crystal; symmetry; case; experiment; functional; remark; result
ScGe3; Cmcm, #63; (001) facet, thickness t = 5.7 Å; -; DFT-LDA; -; work function 4.29 eV
Pt3Ni4Ge4; P3m1, #156; neutral Ni-site vacancy (VNi) (next to 6 Ge, 3 Ni and 4 Pt), supercell size: 33 atoms, reference: pure elements; -; DFT (PBEsol); -; formation energy 0.28 eV
celestine (SrSO4); Pnma; (001) surface, 6.9 Å film; -; hybrid DFT (HSE06); -; calculated smallest direct gap 6.832 eV
Y3RhSi3; P-1, #2; Rh-site Ag (AgRh), 1-in-4 replacement; -; DFT (PBEsol); -; density of states within about 0.4 eV of the Fermi level 0.585 states/eV per atom
HfCoGe2; P4/nmm; (100) surface, 11.3 Å film; -; DFT (r2SCAN); -; surface energy 1.80 J/m2
Pb4Cd3TeS2Se4; Cm, #8; -; -; DFT (PBEsol); -; volume 26.3 Å³/atom
Rb2PtAs2; Cmcm; (100) surface, 6.6 Å film; -; DFT (r2SCAN); -; electron affinity 0.91 eV
Ti4NiPt; P4/mmm; -; -; DFT (r2SCAN); -; "density of states within about 0.4 eV of the Fermi level 0.740 states/eV per atom; shear modulus (Hill average) 67.47 GPa; Young's modulus (Hill average) 177.6 GPa; elastic constant C11 251.7 GPa; elastic constant C12 113.4 GPa; elastic constant C13 130.0 GPa"
MnFe3Se4; P-42m, #111; Se-site As (AsSe), 1-in-16 replacement; -; DFT (PBEsol); -; "lattice constant a 5.326 Å; lattice constant c 5.271 Å; mean distance from the doped site to its 4 nearest neighbours 2.306 Å; change in volume per atom -0.634 %"
Ca2AgGa6Sn; P-4m2, #115; -; -; SG4; -; density of states within about 0.4 eV of the Fermi level 0.264 states/eV per atom
Mg3RuZn8; P3m1; -; -; AM05; -; density of states within about 0.4 eV of the Fermi level 0.253 states/eV per atom
Mn3Ge; P6_3/mmc, #194; (10-11) facet, thickness t = 9.0 Å; -; HISS; -; magnetic moment 2.43 μB/atom
TiIn7As5Sb3; Cm; close pair; -; r2SCAN+D3(BJ); -; calculated gap between filled and empty levels 0.000 eV
Cs2AuAs; Cmcm, #63; neutral Au-site vacancy (VAu), supercell size: 32 atoms, reference: pure elements; -; MACE-MPA-0 (machine-learned potential); doubtful: it relaxed to a cell whose proportions differ from the given one's by over 8%; formation energy 1.46 eV
LaPdIn2; -; (001)-oriented slab, ≈11 Å thick, In → Sn substitution at the outermost In sites; -; rev-vdW-DF2; -; density of states within about 0.2 eV of the Fermi level 0.643 states/eV per atom
LaIrIn2; Cmcm, #63; (010) facet, thickness t = 10.2 Å; -; BEEF-vdW; -; density of states within about 0.2 eV of the Fermi level 0.618 states/eV per atom
Pd5PtSn8; P2/m; -; -; DFT (PBEsol); -; "mean distance from Pt to its 8 nearest neighbours 2.757 Å; mean distance from Pd to its 8 nearest neighbours 2.759 Å"
Au2Zn2In; P4/mbm, #127; (100) facet, thickness t = 11.7 Å; -; SG4; -; density of states within about 0.2 eV of the Fermi level 0.344 states/eV per atom
RuS; P4/nmm, #129; nanosheet, 1-layer; -; DFT-LDA; -; density of states within about 0.2 eV of the Fermi level 0.286 states/eV per atom
TlSe-type InGaSe2; I4/mcm; -; -; DFT (r2SCAN); -; density of states within about 0.2 eV of the Fermi level 0.088 states/eV per atom
Mn3Fe8Si5; Pm-3m, #221; neutral Si-site vacancy (VSi) (site 3 of 3), supercell size: 32 atoms; -; PBEsol+DMFT; -; "largest lasting moment of a d shell in the paramagnet 2.552 μB; largest instantaneous moment of a d shell 2.935 μB"
filled Re3B-type V3PN; -; (110) facet, thickness t = 5.9 Å; bulk V3PN (filled Re3B type, Cmcm): band gap 0 eV (a metal, no gap); HISS; -; calculated band gap 0.00 eV
Ca3MgNb2N6; P1, #1; -; -; hybrid DFT (HSE06); -; calculated band gap 2.77 eV
Sc2NbB6; P6/mmm, #191; -; -; BLYP; -; density of states within about 0.4 eV of the Fermi level 0.193 states/eV per atom